compound, symmetry, functional, r2SCAN gap with the coupling [eV]
RbTlAu₂Se₂, "Amm2, no. 38", r²SCAN with spin–orbit coupling, 1.11
PbSnV₂O₈, "C2/m, no. 12", r²SCAN with spin–orbit coupling, 3.22
In₄SnS₇, "Pc, no. 7", r²SCAN with spin–orbit coupling, 2.10
C₁₂H₁₁ClFeO, "P2₁, no. 4", r²SCAN with spin–orbit coupling, 2.43